Q: What does LDA+U give for monoclinic VNbZr2O8F2 (space group Cm) (remark: doubtful: it includes the strain energy of another functional's geometry)?
A: The energy of mixing from ZrVO4F and ZrNbO4F in the C2/m structure is -4.993 meV/atom.